Compound, System, Functional, Remark, Result
GaF₃(01-12) (6-fold coordinated site), "top Ga atom (originally bonded to 6 F), 2.01 nm² cell", r2SCAN+rVV10, -, Bader charge of the Ga atom 2.22 e; length of the Ga atom's shortest bond to the surface 1.92 Å
bare (010) surface of β-Ga₂O₃, "top Ga atom (originally bonded to 3 O) carrying 1 CF3COO (the surface has 1 H on its O atoms), 1.37 nm² cell", r2SCAN+rVV10, "the surface is metastable, as it has a lower form", Bader charge of the Ga atom 1.96 e; total Bader charge of the ligands -0.70 e; outward displacement of the Ga atom 0.28 Å; length of the Ga atom's shortest bond to the surface 1.76 Å; number of the Ga atom's remaining bonds to the surface 3